Compound	Space group	Theory	Polycrystalline shear wave velocity [km s⁻¹]	Debye temperature (elastic) [K]
NiPd3Si8	Pm-3m	PET-OMAD-S (machine-learned potential)	1.675	229.3
CdMg2Ba3O6	C2	CAM-B3LYP	2.673	340.6
Pt2IrCr3Zr6	Cmmm	PET-OMat-S (machine-learned potential)	2.258	289.8
Ni5Pd	P-6m2	PBEsol	2.793	416.5
YNa2SbTe4	P2/m	PBEsol	1.881	198.4
CaBaSe2	P4/mmm	r2SCAN	2.490	258.9
AgLuSrSe3	Cmcm	PBEsol	1.767	203.9
La2Al2Se3S	Pm	HISS	2.820	323.5
Al2B4N3P3	C222	r2SCAN	6.322	960.3
HgCd2ZnS3Se	Pm	Stillinger-Weber (force field)	2.448	280.3
NaK7Se4	P-43m	PBEsol	1.832	185.4
Ag2RhIr3Ca4	Cm	MACE-MPA-0 (machine-learned potential)	1.817	217.6
Hf2PbSiO8	Cmm2	PBEsol	3.402	500.6
MnCoNi10	C2/m	PET-OMat-S (machine-learned potential)	3.231	483.0
Zn2As3Br	C2/c	LDA	2.285	274.0
Pt3Ni4Co2	C2/m	PET-OMat-S (machine-learned potential)	2.693	383.4